[GW (G₀W₀@PBE)] trigonal AlGaN₂ in P3m1, P3m1 configuration, 33% heteroatomic pairs: calculated E_g = 3.88 eV
[PBE] monoclinic SnInAg₉Au in Pm: calculated E_g = 0.00 eV
[LDA] monoclinic lithium metahafnate (Li₂HfO₃) in C2/m, (001) biaxial strain, ε = +1%: calculated E_g = 3.97 eV
[r2SCAN] hexagonal Cr₂PAs in P6̄m2: calculated E_g = 0.00 eV
[PW91] Cs4SnTeS3 in Cc: calculated E_g = 1.73 eV
[HSE03] cubic NbBiLi₂O₆ in Fm3̄m: calculated E_g = 2.21 eV
[MS2] orthorhombic VW₂Ti₃N₆ in Amm2: calculated E_g = 0.00 eV
[PBE] orthorhombic lanthanum copper oxide (La₂CuO₄) in Cmce: calculated E_g = 0.00 eV
[PBEsol+D3] α-cristobalite-like carbon dioxide: calculated E_g = 6.66 eV
[HSEsol] orthorhombic PbTiSr₂O₆ in Amm2: calculated E_g = 1.93 eV
[LDA] In2Ga2SSe3 in P3m1, +0.5% uniaxial strain along [1-100]: calculated E_g = 0.21 eV
[HSE06@PBE] trigonal YGe₂SbTe₅ in P3m1, +1.6% [0001] uniaxial strain: calculated E_g = 0.83 eV